HfTiNi4 (F-43m); PET-OMat-S (machine-learned potential); volume 13.1 Å³ per atom
InPS3 (Immm); r2SCAN meta-GGA; volume 24.9 Å³ per atom